NbP₄O₁₂ (C2/c) | r2SCAN shifted to the HSE06 gap | long-wavelength refractive index 1.66 | optical permittivity ε_opt 2.76 | RI at 589 nm 1.69 | long-wavelength refractive-index anisotropy 0.070 | birefringence at a wavelength of 589 nm 0.088 | direct absorption onset at α = 1 μm⁻¹ 2.44 eV
CsGaH₄ (Pnma) | r2SCAN shifted to the HSE06 gap | long-wavelength refractive index 1.63 | optical permittivity ε_opt 2.65 | RI at 589 nm 1.66 | long-wavelength refractive-index anisotropy 0.009 | birefringence at a wavelength of 589 nm 0.010 | constringence 33